First-principles data

a-InGaZnO4 obtained at a quenching rate of 3 K ps⁻¹, O atom (bonded to 2 Ga and 1 Zn; 2.90 Å from the defect) at an O vacancy (charge +2; the missing O was bonded to 1 Ga and 2 Zn; nearest metals Zn at 2.2 Å, Ga at 2.7 Å, Zn at 2.8 Å, Zn at 3.0 Å and Ga at 3.5 Å) by DFT-r2SCAN (remark: such values missed their lab check; a learned potential made the glass; includes a lasting rearrangement of the glass) → quadrupole coupling C_Q of ¹⁷O 4.90 MHz, field-gradient asymmetry η 0.55
adsorbate-free Mo (110) facet, C atom (bonded to 2 H, N and C; one of 4 alike) of intact adsorbed SiH2(NEt2)2, coverage 0.65 per nm² by PBEsol ΔSCF on r2SCAN+rVV10 geometries (remark: not checked against measurements; at best metastable, as a reacted form is lower) → core-level C 1s binding-energy shift (relative to C bonded to 2 H, N and C in gaseous SiH2(NEt2)2, after adding the adsorbate-free surface's work function) -0.74 eV
the second transition state in the aqueous cleavage of the Si-Si bond of SiH(OSiH3)(SiH3)-SiH3 (a cluster model of silicon's native oxide) by water (helped by NH3), 3 further explicit waters, etchant at 1 mol/L, associative path; at this point: Si-Si breaks by ωB97M-V/SMD//B3LYP-D4 → Si-Si Wiberg bond order (bond to the leaving group) 0.38, intrinsic atomic orbital charge on the central Si 1.08 e, intrinsic atomic orbital charge on the leaving Si -0.15 e
bare C54-TiSi2(001), C atom (bonded to 3 H and C, and to Ti of the surface; one of 2 alike) of intact adsorbed Ti(OiPr)4, coverage 0.64 per nm² by r2SCAN on r2SCAN+rVV10 geometries (remark: the thin slab distorts; the surface is metastable, as it has a lower form) → Bader charge of C (ground state) -0.06 e, Bader charge of C (with the core hole, counting its charge) -1.11 e, adsorbate's gain of Bader electrons with the core hole (which overstates the charge transfer) 0.47
the aqueous equilibrium [Mn(CH2N5)(H2O)5]⁺ + CH2N5⁻ ⇌ [Mn(CH2N5)2(H2O)4] + H2O, ligand, in any protonation state: 5-aminotetrazolate by r2SCAN-D4/SMD//B3LYP-D4 with 12 explicit outer waters (remark: the same calculation in ωB97M-V/SMD missed its lab check; the method's mean absolute error on like measurements is 2.9 log units) → log10 of the binding constant at 25 °C 1.6
HCOOH* on dmbd-precovered Ru(0001) (1.3 dmbd/nm²), 1.59 nm² cell, dmbd: 2,3-dimethylbutadiene by RPBE//rev-vdW-DF2 (remark: the same calculation in rev-vdW-DF2 missed its lab check on clean surfaces; the clean surface's cell may differ in width) → change in adsorption energy from the clean surface (positive if weaker) 0.05 eV
H adatom layer on the (100) face of iridium, 1.19 nm² cell by RPBE//rev-vdW-DF2 → mean formation energy per adsorbate (15.9 per nm², against H2(g)) -0.49 eV, mean formation energy per adsorbate (21.0 per nm², against H2(g)) -0.41 eV, mean formation energy per adsorbate (23.5 per nm², against H2(g)) -0.37 eV
low-cristobalite SiO2 (101) facet terminated by single silanols at 4.9/nm², Cu atom (in C5H7CuO2; bonded to 2 O, and to O of the surface) of the adsorbed product of the step O-H* + Cu(acac)2 → O-Cu(acac)* + Hacac, coverage 0.61 per nm² by HSE06 ΔSCF on r2SCAN+rVV10 geometries (remark: not checked against measurements; the product may have lower forms; less sure, as electrons probably drifted into a level that the hole pulls down; about the mean of a spin-split line; less sure for a transition metal in a compound) → core-level Cu 2p3/2 binding-energy shift (relative to Cu bonded to 2 O and 2 C in gaseous Cu(hfac)(vtms)) 0.38 eV